Computed values

tetragonal Ir<sub>2</sub>Co<sub>2</sub>C in P4/mmm, tetragonal
functional: GGA-PBE
remark: doubtful: the cell and its end members may not have kept one structure
ΔH<sub>mix</sub> relative to Co<sub>4</sub>C (Pm-3m) and Ir<sub>4</sub>C (Pm-3m): -45.91 meV/atom